Simulation summary

Task: estimate the PBE result for PbSnHfRuO6 (space group #216).
Answer: density of states within about 0.2 eV of the Fermi energy 0.295 states/eV per atom and maximum spin magnetic moment on a single atom 1.299 Bohr magnetons

Task: estimate the PBE result for strontium magnesium niobate (space group #164).
Answer: Voigt–Reuss–Hill shear modulus 77.57 GPa, modulus of elasticity (Hill average) 195.3 GPa, elastic tensor component C11 243.6 GPa, elastic tensor component C12 83.13 GPa and elastic tensor component C13 78.87 GPa

Q: What does PBEsol give for Sr2ZrTiO6 (space group Amm2) (at 2 GPa)?
A: The volume is 13.0 Å^3/atom.

Task: estimate the vdW-DF-cx result for Bi2Te (space group P-3m1).
Answer: volume 34.4 Å^3/atom

Task: estimate the RPBE result for K2MgFeF6 (space group #12).
Answer: net spin moment 0.40 μ_B/atom

Task: estimate the PBE+D3(BJ) result for 1T-hafnium disulfide ((0001) in-plane biaxial strain of -0.5%).
Answer: volume 21.4 Å^3/atom

Q: What does PET-OMat-S (machine-learned potential) give for Au3Cu3Sn2 (space group P-6m2) (+1% biaxial strain in the (0001) plane)?
A: The strain energy per atom is 0.633 meV per atom and the mean in-plane normal stress in the tension-positive convention is 0.561 GPa.

Task: estimate the revPBE result for PdAu (space group R-3m).
Answer: calculated bandgap 0.00 eV

Task: estimate the PBEsol result for Rh3Pb2S2 (space group #166).
Answer: a 5.713 Å, c lattice constant 13.79 Å, volumetric mass density 10.06 g/cm3, average nearest-neighbor distance 2.464 Å, minimum distance from Rh to its nearest neighbors 2.312 Å and maximum first-shell bond length around rhodium 2.312 Å
In the lab, it shows a = 5.73 Å (rhodoplumsite, rhombohedral, natural mineral) and a density of 9.74 g/cm³ (rhodplumsite, calculated from cell, X-ray).

Q: What does PBEsol give for Ni6SbTe2 (space group #107)?
A: The density of states within about 0.2 eV of the Fermi energy is 0.705 states/eV per atom.

Task: estimate the PET-MAD-S 1.6 (machine-learned potential) result for Nb3AsP2 (space group #8) (remark: without LO-TO splitting).
Answer: maximum zone-center phonon frequency (no LO-TO splitting) 376 cm^-1

Task: estimate the PBE result for HfZr2O6 (space group #164).
Answer: a 3.612 Å, c lattice constant 8.850 Å, volumetric mass density 7.589 g/cm3, average nearest-neighbor distance 2.207 Å, minimum distance from Zr to its nearest neighbors 2.213 Å and maximum first-shell bond length around zirconium 2.222 Å